Crystal  Space group  System  Method  Remark  Strain derivative of the formation energy under tensile biaxial strain in the (110) plane [meV/%]  Slope of defect formation energy vs. axial tensile strain, uniaxial stress in the [100] direction [meV/%]
Nb  Im-3m  vacancy of Nb  GGA-PBEsol  this method makes the host too soft in shear; this method missed its lab check  44  27